At the vdW-DF level, Ga₂TeSe (P3m1, No. 156) shows a volume of 31.9 Å³ per atom.

According to PET-OMat-S (machine-learned potential), Ta₂MnCuPt₁₂ (I4/mmm, No. 139) (-0.5% biaxial strain in the (001) plane) has a volume of 15.4 Å³ per atom.